First-principles data

* lutetium cobalt carbide LuCoC<sub>2</sub> (Amm2, no. 38): rev-vdW-DF2 magnetization M 0.0 μB per atom
* B<sub>2</sub>CNi<sub>2</sub>Y (I4/mmm, no. 139): PBEsol magnetization M 0.0 μB per atom